When W4S3Se2Te3 in Pm, No. 6 (+3% equibiaxial strain in (001), other strain components zero) is calculated with r²SCAN+rVV10 (remark: doubtful: two programs disagree under rev-vdW-DF2), the energy difference ΔE with respect to the unstrained lattice is 27.23 meV/atom.

When In2VPO8 in Amm2, No. 38 (+1.2% equibiaxial strain in (001)) is calculated with PET-OMAD-S (machine-learned potential), the energy difference ΔE with respect to the unstrained lattice is 2.294 meV/atom and the mean in-plane stress σ∥ (positive = tensile) is 2.336 GPa.

We ran PET-MAD-S 1.6 (machine-learned potential) on Hf2ZrRuN4 in Pmmm, No. 47 (-0.8% equibiaxial strain in (001)) and found that its energy difference ΔE with respect to the unstrained lattice is 1.953 meV/atom and its mean in-plane stress σ∥ (positive = tensile) is -3.487 GPa.

When Al5As4Sb in R3m (+1.6% uniaxial strain along [0001], other dimensions held) is calculated with PET-OMat-S (machine-learned potential), the energy difference ΔE with respect to the unstrained lattice is 2.555 meV/atom and the stress along the uniaxial loading direction (positive for tension) is 2.020 GPa.

When InGaO3 in Cm, No. 8 (+2.4% equibiaxial strain in (001)) is calculated with PET-OMat-S+D3(BJ) (machine-learned potential), the energy difference ΔE with respect to the unstrained lattice is 7.826 meV/atom and the mean in-plane stress σ∥ (positive = tensile) is 4.226 GPa.

When Zr2Nb3CN4 in Immm, No. 71 (-1% equibiaxial strain in (001)) is calculated with MACE-MPA-0 (machine-learned potential), the energy difference ΔE with respect to the unstrained lattice is 3.079 meV/atom and the mean in-plane stress σ∥ (positive = tensile) is -4.263 GPa.

When In4GaAlAs6 in P3m1, No. 156 (+1.6% equibiaxial strain in (0001)) is calculated with DFT-LDA, the energy difference ΔE with respect to the unstrained lattice is 5.143 meV/atom and the mean in-plane stress σ∥ (positive = tensile) is 1.963 GPa.

We ran PET-OMat-S (machine-learned potential) on In2Ga3P5 in R3m, No. 160 (-2.25% equibiaxial strain in (0001), other strain components zero) and found that its energy difference ΔE with respect to the unstrained lattice is 12.43 meV/atom and its mean in-plane stress σ∥ (positive = tensile) is -4.052 GPa.

We ran DFT-LDA on Ag2BiPO6 in R3, No. 146 (+2.4% uniaxial strain parallel to [0001]) and found that its energy difference ΔE with respect to the unstrained lattice is 0.419 meV/atom and its stress along the uniaxial loading direction (positive for tension) is 0.775 GPa.

We ran MACE-MPA-0 (machine-learned potential) on Ti4AlSi3 in Pm, No. 6 (-2.4% equibiaxial strain in (010), other strain components zero) and found that its energy difference ΔE with respect to the unstrained lattice is 19.94 meV/atom and its mean in-plane stress σ∥ (positive = tensile) is -9.487 GPa.

We ran MACE-MPA-0 (machine-learned potential) on Fe3Co4Pt in Cmmm, No. 65 (+1.2% uniaxial strain parallel to [001]) and found that its energy difference ΔE with respect to the unstrained lattice is 0.632 meV/atom and its stress along the uniaxial loading direction (positive for tension) is 1.445 GPa.

When CaHBr in P4/nmm (+2% biaxial strain in the (001) plane) is calculated with SevenNet-l3i5+D3(BJ) (machine-learned potential), the energy difference ΔE with respect to the unstrained lattice is 3.443 meV/atom and the mean in-plane stress σ∥ (positive = tensile) is 1.392 GPa.

When a sheet of VWSe4 (+2% in-plane biaxial strain) is calculated with MACE-MPA-0 (machine-learned potential), the energy difference ΔE with respect to the unstrained lattice is 7.909 meV/atom and the average in-plane stress (tensile positive) is 1.836 N/m.

We ran rigid-ion Morse (force field) on SrCaTi2O6 in Cmcm (+2% biaxial strain in the (001) plane, other dimensions held) and found that its energy difference ΔE with respect to the unstrained lattice is 10.57 meV/atom and its mean in-plane stress σ∥ (positive = tensile) is 6.860 GPa.

When α-SnS (+3% equibiaxial strain in (100)) is calculated with rev-vdW-DF2, the energy difference ΔE with respect to the unstrained lattice is 10.29 meV/atom and the mean in-plane stress σ∥ (positive = tensile) is 2.134 GPa.

We ran MACE-MPA-0 (machine-learned potential) on rhodochrosite (MnCO3) in R-3c, No. 167 (-1.5% equibiaxial strain in (10-10)) and found that its energy difference ΔE with respect to the unstrained lattice is 2.290 meV/atom and its mean in-plane stress σ∥ (positive = tensile) is -2.244 GPa.